{"compound": "GaInO4Zn", "space_group": "#160", "system": "gold at an interstitial site (Au_i)", "method": "r2SCAN with HSE06 band edges", "remark": "a further charge may be stable; a lower state may be missing; the guest may have taken a host atom's site", "highest stable charge state [e]": 3}